crystal  space group  system  theory  remark  result
HgNi2Sc3  P4/mmm  on the lattice of Sc3Ni2Zn  GGA-PBEsol  without LO-TO splitting  highest phonon wavenumber at q = 0 (without LO–TO splitting) 305 cm⁻¹
ScLaPt2Al2  P-3m1  at 4 GPa  HSE06  -  volume per atom 19 Å^3/atom
Ti3VSi2Ge2  Pmmm  -  HSE06  -  calculated band gap Eg 0.0 eV
Ga2ZnS2Te2  P1  -  GGA-PBEsol  -  VRH shear modulus G 24.24 GPa; Young's modulus E in the Hill approximation 60.61 GPa; Hill-averaged Poisson ratio 0.250; speed of sound (longitudinal, polycrystalline) 3.824 km s⁻¹; transverse acoustic velocity vT in polycrystalline form 2.207 km s⁻¹; θD from elastic constants 249.6 K
AlZnTa2  Amm2  +1% biaxial strain in the (001) plane  rev-vdW-DF2  -  density of electronic states g(E) within roughly 0.2 eV on either side of the Fermi level 0.477 states/eV per atom; mean magnitude of the group velocity on the Fermi surface 3.853 10⁵ m/s
NaTaF6 (sodium hexafluorotantalate)  Fm-3m  -  HSE06  -  calculated band gap Eg 8.6 eV
HgCu2GeS2Se2  Fmm2  -  PET-OMAD-S (machine-learned potential)  -  volume per atom 21 Å^3/atom
Sc4HfZrN4  C2/m  -  r²SCAN  -  Zr–neighbour distance averaged over the 4 closest atoms 2.284 angstrom; Hf–neighbour distance averaged over the 4 closest atoms 2.250 angstrom
rock-salt NaF  Fm-3m  +1.5% biaxial strain in the (111) plane  GGA-PBEsol  -  E(ε) − E(0) 1.248 meV per atom; average of the two in-plane principal stresses (tension taken as positive) 1.331 GPa
V6MoW3  Amm2  -  GGA-PBEsol  -  volume per atom 14 Å^3/atom
Ba4H4At3Br  I4mm  -  GGA-PBEsol  -  minimum optical phonon frequency ω_min at the Γ point (imaginary modes negative) 47.07 cm⁻¹; average high-frequency dielectric constant 5.024; orientationally averaged refractive index in the long-wavelength limit 2.241; optical anisotropy Δn (ne − no) 0.012
Y2SiTe  P4/mmm  -  TM  -  density of electronic states g(E) within roughly 0.2 eV on either side of the Fermi level 0.257 states/eV per atom; mean magnitude of the group velocity on the Fermi surface 5.039 10⁵ m/s